DFT results

beta-trisilicon tetranitride, germanium-vacancy pair (Ge_Si–V_N), charge +1, on the N site with 3 Si at 1.73 to 1.74 Å, atom: Ge with 3 N at 1.86 to 1.89 Å, part of the defect
functional: HSE06 ΔSCF on r2SCAN geometries
remark: such values missed their lab check
Ge 2p BE shift referenced to the germanium-on-silicon defect with charge 0: -0.08 eV

hydroxylated α-Al2O3(0001) (15.3 bridging OH/nm²), ordered monolayer of the aminosilane C8H21NSi (O-H* + R-SiMe2(NMe2) → O-SiMe2R* + HNMe2, R = butyl), 2.04 molecules/nm², 2 per cell
functional: rev-vdW-DF2
remark: not checked against measurements
reaction energy per molecule relative to the uncoated surface and gas-phase molecules (negative = favorable): -0.61 eV
SAM formation energy per area vs the unfunctionalized surface and gas-phase precursor (favorable when negative): -1.2 eV/nm²

Gd- and Ta-codoped o-Hf0.5Zr0.5O2 (Pca2₁), Gd at 3.12% and Ta at 3.12% of the cation sublattice, fully relaxed Hf15Zr15GdTaO64 supercell, one special quasi-random structure
functional: DFT-HSE06
remark: not checked against measurements; 4f levels left out
calculated band gap (counting any defect levels): 5.4 eV

an isolated pair of neutral Sn and Bi atoms, lowest electronic state found, head-on collision, by centre-of-mass energy
functional: scalar-relativistic ωB97M-V
remark: not checked against measurements
minimum internuclear distance at a collision energy of 300 eV: 1.045 Å
minimum internuclear distance at a collision energy of 1000 eV: 0.783 Å
minimum internuclear distance at a collision energy of 3000 eV: 0.574 Å

Si0.5Ge0.5(100)-(2×1), with one H on each dimer atom, reaction Ge-H* + Ge2H6 → Ge-GeH3* + GeH4, 1.22 nm² cell
functional: optB88-vdW//r2SCAN+rVV10
remark: r2SCAN+rVV10 missed its lab check on barriers; one random arrangement of the alloy
activation energy from the adsorbed state: 2.04 eV
ΔE‡ relative to the separated reactants: 1.57 eV

H interstitial in amorphous In-Zn-O (In:Zn = 2:1), model 8 (168 atoms/cell), Fermi level at EC, reservoir ½H2
functional: DFT-r2SCAN
remark: a learned potential made the glass; not checked against measurements; corrected for the glass's own relaxation
minimum formation energy among the sites for charge +1: -1.74 eV

gas-phase reaction CH2CHOH → C2H2 + H2O
functional: rev-vdW-DF2//PBE0-D3(BJ)
remark: the same calculation in ωB97M-V missed its lab check on main-group barriers
activation enthalpy at 298 K (one step): 308.9 kJ mol⁻¹

a-InGaZnO4 at a low density of 5.24 g/cm³, In atom (bonded to 5 O; 3.23 Å from the defect) at an O vacancy (charge +2; the missing O was bonded to 1 In, 1 Ga and 1 Zn; nearest metals Ga at 2.1 Å, In at 2.4 Å, Zn at 2.4 Å, Zn at 2.8 Å and In at 3.2 Å)
functional: DFT-r2SCAN
remark: such values missed their lab check, which had only other elements; a learned potential made the glass
¹¹⁵In quadrupolar coupling constant C_Q: -201 MHz
quadrupole asymmetry parameter η: 0.19

α-germanium(II) selenide (space group Pnma, No. 62), phosphorus incorporated on the selenium sublattice (P_Se)
functional: DFT-HSE06
shortest P–Ge separation, defect charge -1: 2.41 Å
off-center displacement of P (charge state -1): 0.13 Å

gas-phase reaction HfF4(AsH3) → HfF4 + AsH3
functional: PBE0-D3(BJ)
remark: not checked against measurements
DH_298 (bond dissociation enthalpy): 29.9 kJ mol⁻¹
reaction entropy at a temperature of 298 K and a pressure of 1 bar: 123 J/(mol K)

amorphous InGaO_x (In/Ga = 2/1), O atom (bonded to 3 In; 3.10 Å from the defect) at an O vacancy holding two H (charge 0; as two H on metals; the missing O was bonded to 4 In; nearest metals In at 2.1 Å, In at 2.2 Å, In at 2.6 Å, In at 2.6 Å and In at 3.5 Å)
functional: DFT-r2SCAN
remark: not checked against measurements; a learned potential made the glass; with the core hole its sign may differ
O 1s binding energy shift in the initial-state approximation, relative to the O mean in the pristine film: -0.41 eV
initial-state contribution to the O 1s binding energy shift, referenced to the same atom with no defect present: 0.16 eV

Mo2N (space group I41/amd), interstitial Ni
functional: DFT-r2SCAN
remark: not checked against measurements; the host's order may not be its lowest; the perfect host can distort, which makes this less sure; a lower, rearranged form of the interstitial may be missing
heat of solution of Ni from bulk nickel: 2.29 eV

a Si dangling bond (backed by three C) near the interface of Al2O3 on 4H-SiC(0001), 0.8 Å into the 4H-SiC from interface 1, the Si face, (0001), of 4H-SiC against Al2O3, total charge 0, reaction: Si-H → bare Si + H in a nearby bond
functional: HSE06 + transition-state theory with a kT/h prefactor
remark: one path at one site in one model; the bonds that change differ from those named; this method missed its lab check
common logarithm of the forward rate coefficient in s⁻¹, with zero-point correction, at 125 °C: -41.0
common logarithm of the forward rate coefficient in s⁻¹, with zero-point correction, at 400 °C: -18.7
base-10 logarithm of the reverse rate constant (s⁻¹) including zero-point energy at 125 °C: 7.6
base-10 logarithm of the reverse rate constant (s⁻¹) including zero-point energy at 400 °C: 10.0

yttrium and tungsten co-doped Hf0.5Zr0.5O2, monoclinic P21/c polymorph, 12.5% and 6.25% of cation sites respectively, fully relaxed Hf13Zr13Y4W2O64 supercell, one special quasi-random structure
functional: DFT-PBEsol
remark: not checked against measurements
mean optical dielectric constant: 5.20

orthorhombic ordered Hf0.5Zr0.5O2 (space group Cmmm, No. 65), cobalt incorporated on the zirconium sublattice (Co_Zr)
functional: r2SCAN with HSE06 band edges
remark: this method missed its lab check on levels
ZPL energy for electron capture by the -1 charge state: 3.22 eV
reorganization energy for electron capture by the q = -1 defect: 0.97 eV
mean energy of the phonons coupled to electron capture by a center of charge -1: 68 meV
Huang–Rhys factor (lower bound) for electron capture in the -1 charge state: 14.3
classical nonradiative multiphonon (NMP) barrier for electron capture in charge state -1: 1.30 eV
emission linewidth at room temperature for electron capture by the -1 charge state: 0.65 eV

m-ZrO2 (-101) slab in vacuum (P21/c, 8 cation layers), 3 substitutional (NH)_O per 35 Å² of each surface
functional: one-shot HSE06 on r2SCAN+rVV10 orbitals and geometries
remark: not checked against measurements; sensitive to the arrangement of H; the k-mesh can miss a band edge
ionization energy averaged over both surfaces: 5.45 eV
Eea averaged over the two sides: 0.71 eV
calculated band gap (counting any surface states): 4.7 eV

clean Mo(110) surface, reaction Ru(EtCp)(dmpd) → Ru(dmpd)* + EtCp* (Ru(EtCp)(dmpd) = (2,4-dimethylpentadienyl)(ethylcyclopentadienyl)ruthenium), slab cell with a surface area of 1.12 nm²
functional: optB88-vdW//r2SCAN+rVV10
remark: r2SCAN+rVV10 missed its lab check on barriers; a higher saddle may lie on the way
ΔE‡ relative to the separated reactants: -1.64 eV
largest barrier from a minimum on the path itself: 2.17 eV

hexagonal Ti5Si3 (pentatitanium trisilicide) (space group P63/mcm, No. 193), titanium vacancy (V_Ti), Wyckoff multiplicity 6, site symmetry m2m
functional: RPBE + dilute-defect thermodynamics with r2SCAN vibrations
remark: the same calculation in r2SCAN missed its lab check on diffusion in compounds
lg cd at thermal equilibrium, 400 °C, stoichiometric material, cd per lattice site: -23.1
log10 of the equilibrium defect concentration per lattice site at 400 °C with 0.2 at.% excess Si: -18.2
log10 of the equilibrium defect concentration per lattice site at 400 °C with 0.2 at.% excess Ti: -26.2

amorphous Ga2O3, Ga atom (neighbours O at 1.90, 1.93, 1.94, 1.98 and 2.01 Å; nearest metal Ga at 2.81 Å; 5.56 Å from the defect) at interstitial H (charge 0; as a hydroxyl; nearest metals Ga at 2.4 Å, Ga at 2.6 Å, Ga at 2.6 Å, Ga at 3.2 Å and Ga at 3.2 Å)
functional: LAK on r2SCAN geometries
remark: not checked against measurements; a learned potential made the glass; the isotropic part lacks core polarization; this form is never the stable one in HSE06
Fermi contact term of the ⁶⁹Ga nucleus: 80.3 MHz
⁶⁹Ga principal hyperfine coupling (smallest in magnitude): 78.2 MHz
intermediate-magnitude ⁶⁹Ga A-tensor principal component: 78.5 MHz
largest-magnitude principal value of the ⁶⁹Ga hyperfine tensor: 84.3 MHz

cubic Ta (elemental tantalum) (space group Im-3m, No. 229), fluorine hopping between interstitial positions, F in 4-fold Ta coordination at the rate-determining saddle point for three-dimensional diffusion
functional: DFT-r2SCAN
lower local-mode energy ħω_⊥ of fluorine transverse to the path (frozen host): 53 meV
ħω of F (stiffer of two modes perpendicular to the path, fixed host): 53 meV

Zn(C2H5)2 adsorbed on Rh(111) with an Cl precoverage of 6.0 nm⁻², lateral cell area: 1.01 nm²
functional: optB88-vdW//rev-vdW-DF2
remark: the same calculation in rev-vdW-DF2 missed its lab check on clean surfaces
adsorbate binding energy (negative = attractive): -0.93 eV

reaction Ru(CH2CHCHCH2)(CO)3(g) + 2 H2(g) → Ru(s) + 3/2 C2H4(g) + 3 CO(g) + CH4(g)
functional: optB88-vdW//rev-vdW-DF2
remark: this method missed its lab check, putting depositions too far uphill
reaction energy (electronic): 1.45 eV
free energy change of the reaction at 200 °C, 1 bar of each gas: -0.41 eV
free energy change of the reaction at 300 °C, 1 bar of each gas: -0.82 eV
free energy change of the reaction at 400 °C, 1 bar of each gas: -1.21 eV

ionizing collision of an electron with a free GeO(OH)2 molecule producing Ge(OH)2 + O⁺ + 2e
functional: CCSD(T)//ωB97X-D3(BJ)
remark: not checked against measurements
minimum energy thermochemically required for the reaction at 0 K: 17.09 eV

zinc-blende ZnS(110), with one H2S for each top Zn, a third of them split into SH and H, surface S atom (bonded to 2 H and Zn; donating 2 H bonds to S; 0.1 Å below the surface's top heavy atom; one of 4 alike)
functional: r2SCAN on r2SCAN+rVV10 geometries
remark: the surface is metastable, as it has a lower form
Bader charge on S in the ground state: -0.17 e
Bader charge on S in the core-hole state, including the charge of the hole: -0.19 e
initial-state ΔBE(S 2p3/2) range across like atoms (max − min): 0.27 eV

amorphous SiO2 of low density, one triplet O2 molecule, at one cell's bottleneck, centred 3.41 Å from the nearest atom of the undisturbed glass, closest contact O to O 3.04 Å
functional: transition-state theory on r2SCAN+rVV10
remark: not checked against measurements; the glass is a bond-switching model; the search can miss sites where the gas takes an electron or reacts; the top is approximate, as no saddle converged; uncertain by an order of magnitude or more; a real film may be far more permeable
log10 permeability coefficient (mol m⁻¹ s⁻¹ Pa⁻¹) for that cell at 25 °C, dilute gas: -10.6
log10 permeability coefficient (mol m⁻¹ s⁻¹ Pa⁻¹) for that cell at 200 °C, dilute gas: -11.3
log10 permeability coefficient (mol m⁻¹ s⁻¹ Pa⁻¹) for that cell at 400 °C, dilute gas: -11.6
log10 permeability coefficient (mol m⁻¹ s⁻¹ Pa⁻¹) for that cell at 900 °C, dilute gas: -11.7

amorphous GaZnO_x (Ga/Zn = 5/1), Ga atom (neighbours O at 1.83, 1.85 and 1.95 Å; nearest metal Ga at 3.02 Å; 1.55 Å from the defect) with the most spin in its sphere at an O vacancy (charge +1; the missing O was bonded to 3 Ga and 1 Zn; nearest metals Ga at 1.6 Å, Zn at 2.2 Å, Ga at 2.5 Å, Ga at 2.5 Å and Ga at 3.2 Å)
functional: HSE06 on r2SCAN geometries
remark: a learned potential made the glass; this form is never the stable one in HSE06
atomic s spin population ρs in the PAW sphere: 0.177 electrons
on-site p spin magnetisation within the PAW radius: 0.127 electrons
d-projected spin population within the atomic PAW sphere: 0.004 electrons

Ru-adsorbed Si-terminated CoSi2(111) surface of the fluorite phase, 1 Ru atom per cell, as-cut spacing of 0.77 Å from the top layer to the (Co) layer below, A = 147 Å² per surface cell
functional: DFT-r2SCAN
remark: not checked against measurements
fraction of reflected electrons with conserved in-plane wavevector: 0.58
proportion of electrons scattered into another band on reflection: 0.46

[Zr(NO3)(OH)(H2O)5]2+ cation in aqueous media, dodecahedral, singlet, ligand bound by 2 O; ligand, in any protonation state: nitrate
functional: B3LYP-D4/C-PCM with no outer waters
highest harmonic frequency: 3814 1/cm

surface reaction SiHI2(a) → SiI2(a) + H(a) on the Si termination of hexagonal MoSi2(10-11)
functional: r2SCAN+rVV10//rev-vdW-DF2
remark: not checked against measurements; the surface itself rearranges; an adsorbate has partly split
surface reaction energy ΔE, each adsorbate in its own cell: -0.50 eV

clean InAs(110), reaction HfCl4 → HfCl3* + Cl* (dissociative adsorption), lateral cell area of 1.57 nm²
functional: HSE06-D3(BJ)//r2SCAN+rVV10
remark: not checked against measurements
ΔE_ads before reaction (negative if bound): -1.54 eV
product energy referenced to the separated reactants: -1.16 eV

amorphous InGaZnO_x (In/Ga/Zn molar ratio 1/3/2), 10 O atoms (those within 4 Å of the defect) at an O vacancy (charge 0; the missing O was bonded to 1 In and 3 Ga; nearest metals Ga at 1.4 Å, Ga at 1.5 Å, Ga at 2.4 Å, In at 2.4 Å and Ga at 3.2 Å)
functional: DFT-r2SCAN
remark: not checked against measurements; a learned potential made the glass
average initial-state O 1s BE shift vs. the same atoms in the defect-free cell: 0.06 eV

F at the Σ5 [001] symmetric tilt grain boundary with (310) boundary plane in fcc Ir, GB solute coverage = 1.07 atoms nm⁻²
functional: DFT-r2SCAN
remark: this method missed its lab check
segregation energy at the most stable site, relative to the most stable site in bulk Ir (negative = bound): -1.74 eV